[MS-PBEl] monoclinic PbSn2Ca3Se6 in C2/m: mixing energy relative to CaPbSe2 and CaSnSe2 in the P4/mmm structure = 0.702 meV atom⁻¹